DFT results

crystal; case; theory; remark; substitutional formation energy referenced to bulk Ag and bulk Ta [eV]
Ag on Ta's site in amorphous Cu50Ta50; mean over sites; PBEsol on r2SCAN geometries; "not checked against measurements; a learned potential made the glass; only 2 sites gave a value"; 0.83